Formula	Symmetry	System	Method	Remark	Result
zinc-blende GaAs	F-43m	Re on Ga's site, neutral	r²SCAN + T-matrix and Boltzmann transport	this method missed its lab check	lattice thermal conductivity at 300 K (1e17 defects/cm³) 42.5 W/(m K); lattice thermal conductivity at 300 K (1e18 defects/cm³) 42.3 W/(m K); lattice thermal conductivity at 300 K (1e19 defects/cm³) 40.4 W/(m K); lattice thermal conductivity at 300 K (1e20 defects/cm³) 29.9 W/(m K); lattice thermal conductivity at 300 K (1e21 defects/cm³) 12.6 W/(m K)
4H-SiC	-	Sn replacing C, 4H, C(h) site, neutral defects at 1×10²⁰ cm⁻³, directionally averaged	HSE06 (partly with r²SCAN force constants) + T-matrix and Boltzmann transport	the same calculation in r2SCAN missed its lab check; from a small supercell, whose images affect the defect strongly	lattice thermal conductivity at 300 K (with only the defect's mass change) 164 W/(m K); lattice thermal conductivity at 300 K (with only the defect's force-constant change) 284 W/(m K)
zinc-blende InP	F-43m, No. 216	Er replacing In, neutral charge state	r²SCAN + T-matrix and Boltzmann transport	this method missed its lab check	lattice thermal conductivity at 300 K (1e17 defects/cm³) 63.8 W/(m K); lattice thermal conductivity at 300 K (1e18 defects/cm³) 60.7 W/(m K); lattice thermal conductivity at 300 K (1e19 defects/cm³) 46.1 W/(m K); lattice thermal conductivity at 300 K (1e20 defects/cm³) 25.8 W/(m K); lattice thermal conductivity at 300 K (1e21 defects/cm³) 11.6 W/(m K)
m-HfO$_2$	-	Mg replacing Hf, charge state -2, free-carrier scattering neglected, defect concentration 1×10²⁰ cm⁻³, lattice parameters a < b < c	r²SCAN + T-matrix and Boltzmann transport	this method missed its lab check on dopants that give free carriers; the defect's scattering is probably a little low; the host's anharmonic force constants fit less well than usual	lattice thermal conductivity at 300 K (along a) 11.0 W/(m K); lattice thermal conductivity at 300 K (along b) 12.2 W/(m K); lattice thermal conductivity at 300 K (perpendicular to a and b) 9.51 W/(m K)
wurtzite AlN	P63mc	Ru on Al's site, charge +1, no free-carrier scattering, 1e20 defects/cm³, averaged over directions	r²SCAN + T-matrix and Boltzmann transport	this method missed its lab check on dopants that give free carriers	lattice thermal conductivity at 300 K (with only the defect's mass change) 153 W/(m K)
rock-salt MgO	-	N replacing O, defect density 1e20 cm-3, +1 charge state, 2 unpaired spins, electron-phonon scattering not included	HSE06 (partly with r²SCAN force constants) + T-matrix and Boltzmann transport	the same calculation in r2SCAN missed its lab check on dopants that give free carriers; leaves out scattering by the defect's spin or reorientation	lattice thermal conductivity at 300 K (with only the defect's mass change) 54.8 W/(m K)
diamond cubic Si	Fd-3m	Y on Si's site, charge +1, Y relaxed off the site, no free-carrier scattering, 1e20 defects/cm³	r²SCAN + T-matrix and Boltzmann transport	this method missed its lab check on dopants that give free carriers; rough, as its electronic state depends on the k-points; sensitive to a small gap between the defect's levels	lattice thermal conductivity at 300 K (free paths limited by boundaries to 20 nm) 11.5 W/(m K); lattice thermal conductivity at 300 K (free paths limited by boundaries to 100 nm) 19.2 W/(m K); lattice thermal conductivity at 300 K (free paths limited by boundaries to 1000 nm) 26.5 W/(m K)
β-Si$_3$N$_4$	-	Sb replacing Si, q = -1, Sb relaxed into a vacancy–Sb_i-like complex, phonon–electron scattering omitted, n$_{def}$ = 1 × 10^20 cm^-3, directional avg.	r²SCAN + T-matrix and Boltzmann transport	this method missed its lab check on dopants that give free carriers; the defect's scattering is probably a little low; this method makes the pure crystal's conductivity far too high	lattice thermal conductivity at 300 K (free paths limited by boundaries to 20 nm) 16.0 W/(m K); lattice thermal conductivity at 300 K (free paths limited by boundaries to 100 nm) 27.6 W/(m K); lattice thermal conductivity at 300 K (free paths limited by boundaries to 1000 nm) 41.2 W/(m K)
c-BN	-	W replacing B, defect density 1e20 cm-3, +1 charge state, 2 unpaired spins, electron-phonon scattering not included	r²SCAN + T-matrix and Boltzmann transport	this method missed its lab check on dopants that give free carriers; the defect's scattering is probably a little low; leaves out scattering by the defect's spin or reorientation	lattice thermal conductivity at 300 K (free paths limited by boundaries to 20 nm) 55.8 W/(m K); lattice thermal conductivity at 300 K (free paths limited by boundaries to 100 nm) 135 W/(m K); lattice thermal conductivity at 300 K (free paths limited by boundaries to 1000 nm) 221 W/(m K)
ZnInGaO$_4$	R3m, No. 160	B replacing Ga, orientationally averaged, ordered supercell, defect charge +2, B displaced from the lattice site after relaxation, defect density 1e20 cm^-3, excluding scattering by free carriers	r²SCAN + T-matrix and Boltzmann transport	this method missed its lab check on dopants that give free carriers; the defect's scattering is probably a little low; the real, disordered material conducts heat much less well	lattice thermal conductivity at 300 K (with only the defect's force-constant change) 16.1 W/(m K)
α-GaN	-	Ba replacing Ga, N$_{defect}$ = 1e20 cm^-3, charge state -1, free-carrier scattering omitted	HSE06 (partly with r²SCAN force constants) + T-matrix and Boltzmann transport	the same calculation in r2SCAN missed its lab check on dopants that give free carriers; the defect's scattering is probably a little low; from a small supercell, whose images affect the defect strongly	lattice thermal conductivity at 300 K (perpendicular to c) 83.8 W/(m K); lattice thermal conductivity at 300 K (along c) 79.9 W/(m K)
wurtzite BeO	P63mc	In on Be's site, charge +1, no free-carrier scattering, 1e20 defects/cm³, averaged over directions	PBEsol (partly with r²SCAN force constants) + T-matrix and Boltzmann transport	the same calculation in r2SCAN missed its lab check on dopants that give free carriers; from a small supercell, whose images affect the defect strongly	lattice thermal conductivity at 300 K (with only the defect's mass change) 185 W/(m K)
cubic BAs	F-43m, No. 216	O replacing As, q = +1, O relaxed off-site, no electron–phonon scattering	r²SCAN + T-matrix and Boltzmann transport	this method missed its lab check on dopants that give free carriers; rough, as it's largely extrapolated to long waves	lattice thermal conductivity at 300 K (1e21 defects/cm³) 33.0 W/(m K)
zinc-blende InAs	-	Li replacing In, N$_{defect}$ = 1e20 cm^-3, charge state -2, free-carrier scattering omitted	r²SCAN + T-matrix and Boltzmann transport	this method missed its lab check on dopants that give free carriers; the defect's scattering is probably a little low; the change in the bonds probably reaches beyond the atoms calculated; the host's gap nearly or wholly closes in this functional	lattice thermal conductivity at 300 K (free paths limited by boundaries to 20 nm) 2.49 W/(m K); lattice thermal conductivity at 300 K (free paths limited by boundaries to 100 nm) 4.57 W/(m K); lattice thermal conductivity at 300 K (free paths limited by boundaries to 1000 nm) 8.16 W/(m K)
wurtzite ZnO	-	Se replacing O, charge state 0, defect concentration 1×10²⁰ cm⁻³, orientational average	r²SCAN + T-matrix and Boltzmann transport	this method missed its lab check	lattice thermal conductivity at 300 K (free paths limited by boundaries to 20 nm) 9.27 W/(m K); lattice thermal conductivity at 300 K (free paths limited by boundaries to 100 nm) 16.1 W/(m K); lattice thermal conductivity at 300 K (free paths limited by boundaries to 1000 nm) 23.7 W/(m K)
monoclinic Ga$_2$O$_3$	-	Er replacing Ga, 1 × 10²⁰ charge-neutral defects per cm³ on octahedral gallium sites, mean over crystal directions	HSE06 (partly with r²SCAN force constants) + T-matrix and Boltzmann transport	the same calculation in r2SCAN missed its lab check	lattice thermal conductivity at 300 K (free paths limited by boundaries to 20 nm) 4.96 W/(m K); lattice thermal conductivity at 300 K (free paths limited by boundaries to 100 nm) 7.28 W/(m K); lattice thermal conductivity at 300 K (free paths limited by boundaries to 1000 nm) 10.4 W/(m K)
diamond (C)	-	substitutional Ce atom, defects of charge +2, ignoring scattering from mobile carriers	PBEsol (partly with r²SCAN force constants) + T-matrix and Boltzmann transport	the same calculation in r2SCAN missed its lab check on dopants that give free carriers; from a small supercell, whose images affect the defect strongly	lattice thermal conductivity at 300 K (1e17 defects/cm³) 2280 W/(m K); lattice thermal conductivity at 300 K (1e18 defects/cm³) 2060 W/(m K); lattice thermal conductivity at 300 K (1e19 defects/cm³) 1270 W/(m K); lattice thermal conductivity at 300 K (1e20 defects/cm³) 369 W/(m K)
bixbyite In$_2$O$_3$	Ia-3, No. 206	Sr replacing In, In(S$_6$) site, q = -1, without phonon-carrier scattering, n$_{def}$ = 1e20 cm⁻³	HSE06 (partly with r²SCAN force constants) + T-matrix and Boltzmann transport	the same calculation in r2SCAN missed its lab check on dopants that give free carriers; the defect's scattering is probably a little low	lattice thermal conductivity at 300 K (with only the defect's force-constant change) 11.4 W/(m K)
m-ZrO$_2$	-	H interstitial defect, charge state +1, free-carrier scattering neglected, defect concentration 1×10²⁰ cm⁻³, lattice parameters a < b < c	HSE06 (partly with r²SCAN force constants) + T-matrix and Boltzmann transport	the same calculation in r2SCAN missed its lab check on dopants that give free carriers; the defect's scattering is probably a little low; the host's anharmonic force constants fit less well than usual	lattice thermal conductivity at 300 K (along a) 10.4 W/(m K); lattice thermal conductivity at 300 K (along b) 12.5 W/(m K); lattice thermal conductivity at 300 K (perpendicular to a and b) 9.23 W/(m K)